Calculated properties

formula, symmetry, case, functional, remark, result
amorphous In-Ga-Zn oxide (In:Ga:Zn = 1:2:1), -, "Zn atom (bonded to 4 O; 3.41 Å from the defect) at an O vacancy holding one H (charge -1; as H on metal; the missing O was bonded to 2 Ga and 1 Zn; nearest metals Ga at 1.4 Å, Ga at 2.1 Å, Zn at 2.6 Å, Ga at 2.9 Å and Ga at 3.1 Å)", r²SCAN, "not checked against measurements; a learned potential made the glass; it may ionize in a larger cell; metals trap two of the electrons, and in HSE06 such forms are almost never as stable as charge +1; without the cell's charged background, about 0.2 eV higher per unit of positive charge; with the core hole its sign may differ", "Zn 1s binding energy shift without final-state effects, relative to the Zn average in the defect-free film -0.06 eV; ΔE_B(Zn 1s, initial state) with respect to the same site in the defect-free cell -0.02 eV"
[TeO(C2H3O2)2(OH)3]- in aqueous media, -, "octahedral, singlet, ligand bound by 2 carboxyl O; ligand, in any protonation state: acetate", ωB97M-V/SMD//B3LYP-D4 with no outer waters, -, IAO-derived charge on the tellurium atom 2.75 e; mean intrinsic atomic orbital charge per acetate ligand -0.55 e; mean IAO charge of the hydroxo ligands -0.51 e; partial charge of the oxo oxygen in the intrinsic atomic orbital basis -1.13 e; partial charge on the most positive H atom from intrinsic atomic orbital analysis 0.411 e
gaseous Mg(iPr)2⁺, -, "doublet, cation of: diisopropylmagnesium", ωB97X-D3(BJ), -, ZPE correction 4.985 eV
RhCl(CO)2 adsorbed on Si-terminated MnP-type RhSi(011) (axes b < a < c) precovered with 3.8 N(CH3)2 per nm², -, 1.58 nm² cell, r2SCAN+rVV10//rev-vdW-DF2, the same calculation in rev-vdW-DF2 missed its lab check on clean surfaces; it may split as it lands, "E_ads − E_ads(clean surface), positive if weaker 0.10 eV"
amorphous GaZnO_x (Ga/Zn = 1/1), -, "O atom (bonded to 3 Ga and 1 Zn; to 3 Ga without the defect; 3.84 Å from the defect) at an O vacancy (charge +2; the missing O was bonded to 2 Ga and 1 Zn; nearest metals Ga at 2.0 Å, Ga at 2.1 Å, Zn at 2.1 Å, Ga at 2.2 Å and Ga at 3.2 Å)", HSE06 on r2SCAN geometries, such values missed their lab check; a learned potential made the glass; includes a lasting rearrangement of the glass, C_Q(¹⁷O) 3.92 MHz
"Ru/o-Hf0.5Zr0.5O2/Ru stack in short circuit ((001)-oriented Pca2_1 film, (0001)-oriented metal)", -, "8 cation planes thick, ordered alloy, hcp Ru strained to fit the film, abrupt single-domain model, polarization counted from cubic fluorite, polarized from bottom to top, with one O vacancy in the outermost layer at the top interface, one per 79 Å², neutral cell", r2SCAN+rVV10, not checked against measurements; the electrode is strained by up to 5.9%, shortest vacancy–Zr distance after geometry optimization 2.35 Å; shortest vacancy–Ru distance after geometry optimization 2.28 Å; shortest vacancy–O distance after geometry optimization 2.45 Å; shortest vacancy–Hf distance after geometry optimization 2.00 Å
hexagonal B2 Ti1, "P6/mmm, No. 191", "Sc diffusion via vacancies, on Ti's site, paired with a vacancy of Ti", optB86b-vdW on r2SCAN geometries, not checked against measurements; may not be converged with the cell's size, impurity–vacancy binding energy (positive if attractive) -0.12 eV
orthorhombic Si2 Ti1, "Fddd, No. 70", "free-standing 0.87 nm thick (111) film, with a the shortest axis and c the longest, 14 atomic layers, both faces Si-terminated and cut 0.28 Å above the next Si layer, with 4.4 N atoms/nm² adsorbed in an ordered layer on the top face, 300 K, current along [10-1]", PBEsol on rescaled r2SCAN geometries, not checked against measurements; for the clean film: partly reconstructed from the ideal cut, ballistic conductance normalised by that of the bare film for the same transport direction 0.867
"fluorinated bixbyite In2O3(111), F areal density 3.4 × 10¹⁴ cm⁻²", -, "ligand transfer F* + HI → I* + HF, which hands I to a top In atom (originally bonded to 3 O and 3 F), 1.78 nm² cell", RPBE//r2SCAN+rVV10, r2SCAN+rVV10 missed its lab check on barriers; the reagent may bind far more strongly at the surface's O, E(TS) − E(adsorbed state) 0.68 eV; overall barrier including desorption (largest rise from any state to a later one) 0.83 eV
clean Mo(110) + 7.2 F/nm², -, "recoil ejection of MoF from the surface, kick along the outward normal to the group MoF as a whole with ligands that it shared with its neighbours, which has 10 Mo-Mo, 1 Mo-F and 2 F-Mo bonds to the surface and whose Mo lies 1.40 Å below the highest atom, 0.84 nm² cell at 0 K", r2SCAN+rVV10 on r2SCAN geometries, the same calculation in r2SCAN missed its lab check on differences between elements' cohesive energies, rigid separation energy of neutral MoF from the surface (no atoms relaxed) 9.10 eV
"a-Si3N4 surface (4.3 NH2 nm⁻², 4.3 NH nm⁻²)", -, "band of the rock of NH2 bonded to Si (mixed with the Si-N stretch of NH2 bonded to Si; the lower in wavenumber of 2 such; 3 modes per cell) at the reacting site before the step N-H* + SiMe3(NMe2) → N-SiMe3* + HNMe2, 1.2 nm² cell", GGA-PBEsol, "not checked against measurements; one small patch, and a learned potential made the glass", I_IR per cell (E ⊥ surface) 45 km/mol
m-ZrO2, -, "La-for-Zr substitution paired with a Ti-for-Zr substitution, charge -2, spin 1/2, about C1 symmetry, nucleus: La with 7 O at 2.27 to 2.48 Å, part of the defect, 3.8 Å from the atom with the most spin", DD-PBE0 on HSE06 geometries, hardly checked against measurements for such a metal; the isotropic part lacks core polarization, isotropic HFCC for lanthanum-139 5.75 MHz; anisotropic HF constant b of ¹³⁹La (defined by A∥ = a + 2b) 0.54 MHz